{"formula": "tetragonal (P42/nmc) ZrO2 co-doped with 3.12 at.% Al and 3.12 at.% Ta (cation basis)", "case": "no applied stress, one SQS realization with cell contents Zr30AlTaO64", "xc": "r²SCAN", "remark": "the same calculation in r2SCAN+rVV10 missed its lab check", "mean static permittivity (at fixed strain)": 62.7, "lowest principal static permittivity (at fixed strain)": 18.3, "middle principal static permittivity (at fixed strain)": 83.1, "highest principal static permittivity (at fixed strain)": 86.8}
{"formula": "O-deficient, Al-doped monoclinic Hf0.5Zr0.5O2 (P21/c), 6.25% of cation sites holding Al and 1.56% of O sites empty for charge neutrality", "case": "no applied stress, one SQS realization with cell contents Hf15Zr15Al2O63", "xc": "r²SCAN+rVV10", "mean static permittivity (at fixed strain)": 18.0, "lowest principal static permittivity (at fixed strain)": 15.1, "middle principal static permittivity (at fixed strain)": 18.5, "highest principal static permittivity (at fixed strain)": 20.3}